DFT results

| Formula | Symmetry | Functional | Formation enthalpy [eV atom⁻¹] |
|---|---|---|---|
| cubic Na₂CaSiO₄ | P2₁3, No. 198 | r2SCAN meta-GGA | -2.67 |
| hexagonal Sc₂In | P6₃/mmc, No. 194 | r2SCAN meta-GGA | -0.48 |